Simulation summary

| Formula | Space group | System | Method | Remark | Result |
|---|---|---|---|---|---|
| delafossite CrPdO2 | - | neutral interstitial C atom, 28-atom cell | GGA-PBE | not the ground state | density of states within about 0.4 eV of the Fermi level 0.341 states/eV per atom; spin polarisation near the Fermi level 35.32 %; net spin moment of the cell 19.73 μB; largest spin moment on one atom 2.752 μB |
| MoWNb2O8 | Pmmm | As dopant on an O site (next to 1 Nb and 2 W), 12.5% As | revPBE | - | density of states within about 0.4 eV of the Fermi level 0.508 states/eV per atom |